Calculated properties

formula & system & theory & remark & net per-cycle Co growth at 200 °C [atoms/nm²] & net per-cycle Si growth at 200 °C [atoms/nm²] & net per-cycle Co growth at 300 °C [atoms/nm²] & net per-cycle Si growth at 300 °C [atoms/nm²] & net per-cycle Co growth at 400 °C [atoms/nm²] & net per-cycle Si growth at 400 °C [atoms/nm²] \\
\hline
thermal ABC-type ALD of CoSi$_{2}$ (A = Co$_{2}$(CO)$_{8}$, B = SiH$_{4}$, C = H$_{2}$) on Co/Si-terminated CoSi$_{2}$(110) & doses: 10 Pa for 2 s then 100 Pa for 10 s then 100 Pa for 10 s, with 5 s purges & a mean-field microkinetic model on optB88-vdW//rev-vdW-DF2 (worse than guessing on published processes) & this model missed its lab check; growth from the precursor alone may be false; the model has no sink for the precursor's carbon, so any that stays limits growth; unlimited, CVD-like growth from an endless supply of gas, with solid C favoured; the amount may depend on the film's assumed reach & 34 & 67 & 72 & 140 & 290 & 580 \\